Calculated properties

| Crystal | Symmetry | System | Theory | Result | measured |
|---|---|---|---|---|---|
| ScAl3O6 | P-6m2 | - | DFT (PBEsol) | incompressibility 198 GPa | - |
| hexagonal zinc telluride | P6₃mc | biaxially strained by +1.5% in the (101̄0) plane, cell otherwise fixed | DFT (PBEsol) | strain energy 4.494 meV per atom; average of the two in-plane principal stresses (tension taken as positive) 1.663 GPa | - |
| CaCu2InS4 | I-42m | - | HSEsol | density of states within about 0.2 eV of the Fermi energy 0.211 states/eV per atom | - |
| lanthanum fluorosulfide (LaSF) | P6₃/mmc | - | B1WC | calculated smallest direct gap 2.919 eV | LaSF (tetragonal, PbFCl type, P4/nmm): optical gap 3.0 eV (diffuse reflectance) |
| lithium aluminum selenide (LiAlSe₂) | I4/mcm | - | optB88-vdW | atomic volume 22 Å3/atom | - |
| CdZn₃O₄ | R3̄m | - | r2SCAN meta-GGA | VRH shear modulus G 64.17 GPa; aggregate Young's modulus Y (VRH) 172.0 GPa; elastic stiffness coefficient c11 267.5 GPa; elastic stiffness coefficient c12 141.6 GPa; elastic stiffness coefficient c13 125.4 GPa | - |
| CaZrB4 | P6/mmm | - | HSE06 hybrid DFT | heat of formation -0.6 eV atom⁻¹ | - |
| MnCo | Pm3̄m | +1.2% (110) biaxial strain | optB88-vdW | calculated energy band gap 0.0 eV | - |